formula, space group, theory, result
Nb3HfCN3, "I4mm, tetragonal", r2SCAN+D3(BJ), DOS within ~0.2 eV of EF 0.451 states/eV per atom
MoRh, "P4/mmm, tetragonal", DFT (PBEsol), DOS within ~0.2 eV of EF 0.512 states/eV per atom; mean Fermi velocity ⟨vF⟩ 7.328 10⁵ m/s; G_Hill 160.2 GPa; Hill-averaged Young's modulus 407.8 GPa; total energy with respect to the Pmma structure 16.30 meV atom⁻¹; Poisson's ratio (Voigt–Reuss–Hill average) 0.273